We ran a collision-limit estimate on ωB97M-V//PBE0-D3(BJ) with Lindemann falloff on the gas-phase reaction Al(MeCp)(CH3)2 → Al(CH3)2 + MeCp (remark: not checked against measurements) and found that its log10 of an upper bound on the rate constant in s⁻¹ (300 °C, in 100 Pa of N2) is -11.1.

We ran a collision-limit estimate on r²SCAN-D4//PBE0-D3(BJ) with Lindemann falloff on the gas-phase reaction CH2CCH2 → CH2CCH + H (remark: not checked against measurements) and found that its log10 of an upper bound on the rate constant in s⁻¹ (300 °C, in 100 Pa of N2) is -16.7.

When the gas-phase reaction CH2CHCHCO → CH2CHCH + CO is calculated with a collision-limit estimate on ωB97M(2)//PBE0-D3(BJ) with Lindemann falloff (remark: not checked against measurements; a species has a lower, rearranged form; the products need a change of spin), the log10 of an upper bound on the rate constant in s⁻¹ (300 °C, in 100 Pa of N2) is -7.4.

When the gas-phase reaction CF3CHO → CF3 + HCO is calculated with a collision-limit estimate on CCSD(T)//PBE0-D3(BJ) with Lindemann falloff (remark: not checked against measurements), the log10 of an upper bound on the rate constant in s⁻¹ (300 °C, in 100 Pa of N2) is -13.6.

When the gas-phase reaction NH2CH2CH2NH2 → 2 CH2NH2 is calculated with a collision-limit estimate on CCSD(T)//PBE0-D3(BJ) with Lindemann falloff (remark: not checked against measurements), the log10 of an upper bound on the rate constant in s⁻¹ (300 °C, in 100 Pa of N2) is -9.6.

We ran a collision-limit estimate on PBE0-D3(BJ) with Lindemann falloff on the gas-phase reaction H2O → OH + H (remark: not checked against measurements) and found that its log10 of an upper bound on the rate constant in s⁻¹ (300 °C, in 100 Pa of N2) is -35.0.